Simulation summary

Compound & Case & Functional & Remark & ¹⁷O QCC (C_Q) [MHz] \\
\hline
a-InGaZnO$_4$ cooled at a rate of 3 × 10¹² K/s & O atom (bonded to 1 In, 1 Ga and 1 Zn; 2.54 Å from the defect) at interstitial H (charge -1; as H on metal; nearest metals Zn at 1.7 Å, In at 1.8 Å, In at 2.8 Å, Ga at 3.3 Å and Zn at 3.5 Å) & LAK on r2SCAN geometries & such values missed their lab check; a learned potential made the glass; usually not the lowest form at this charge & 5.10 \\